First-principles data

At the ωB97X-D3(BJ) level, gaseous Cr(C6H6)(CO)3⁻ (doublet, anion of: (benzene)tricarbonylchromium) (remark: the ion is at best metastable) shows a lowest Hirshfeld spin population on one carbonyl ligand of -0.03 and a highest Hirshfeld spin population on one carbonyl ligand of 0.02.